compound & space group & case & theory & remark & result & measured \\
\hline
orthorhombic BaVS$_{3}$ & - & - & PBEsol+DMFT & - & maximum long-time d-shell magnetic moment in the paramagnetic phase 0.693 μ_B; largest unscreened (instantaneous) d-shell local moment 1.836 μ_B; quasiparticle mass renormalization 1.659 & - \\
As1 Se2 & C2/m, No. 12 & 2D slab, 1 layer & HSE12s & - & calculated minimum direct energy gap 2.190 eV & - \\
Au & - & (10$\bar{1}$1) facet, 12.1 Å film & LDA & - & calculated VBM–CBM gap 0.00 eV & bulk Au (Fm-3m): band gap = 0 eV (a metal, no gap) \\
Nb1 S1 & P$\bar{3}$m1, No. 164 & lead-on-niobium substitution, 1 in 18 & r2SCAN+SOC & doubtful: it includes the strain energy of another functional's geometry & substitution energy E$_{sub}$ 3.41 eV & - \\
Co3 Pt5 & P4/mmm, No. 123 & (110) facet, 3.8 Å film & HSE06 & - & electron work function 5.20 eV & - \\
TiNb2CN2 & I4/mmm & (110) surface, 4.3 Å film & PBEsol+DMFT & - & calculated VBM–CBM gap 0.00 eV & - \\
Ge1 Nb1 & - & (001) thin film, about 10 Å thick, with Mn for the outermost Nb & HSE12s & - & calculated VBM–CBM gap 0.00 eV & - \\
Hf2 S2 Se4 Ti1 & P3m1, No. 156 & neutral sulfur on the selenium site (site 1 of 4), 36-atom cell & r2SCAN+D3(BJ) & - & mean outward relaxation of the nearest neighbours around the defect -0.041 Å; maximum change in position of a host atom 0.042 Å & - \\
double perovskite Ba$_{2}$MgTeO$_{6}$ & - & - & evGW@r2SCAN & - & calculated max. energy gap near E$_{F}$ 4.970 eV; calculated gap between the highest occupied and lowest unoccupied levels 4.970 eV & - \\
alpha-Ti & P6$_{3}$/mmc, No. 194 & substitutional strontium impurity, 5.56% Sr & optPBE-vdW & - & DOS near E$_{F}$ (about ±0.4 eV) 1.372 states/eV per atom & - \\
As1 Au1 Sr1 & P$\bar{6}$m2, No. 187 & (11$\bar{2}$0) facet, 8.8 Å film & r2SCAN & - & specific surface energy 0.80 J/m² & - \\
Rb2 S6 Tb3 Tl1 & C2/m, No. 12 & - & PBEsol & - & net magnetic moment μ 1.50 μB per atom & - \\